Computed values

## La<sub>6</sub>SbBi<sub>5</sub> (010) surface (C2/m), d<sub>slab</sub> = 20.8 Å
r2SCAN+D4 results
mean density of states in a window of roughly ±0.2 eV centred on E<sub>F</sub>: 0.185 states/eV per atom

## Fe2B (I4/mcm), Ti substituting for Fe, 1 in 16
SOGGA results
remark: doubtful: it includes the strain energy of another functional's geometry
ΔE<sub>sub</sub>: -0.5 eV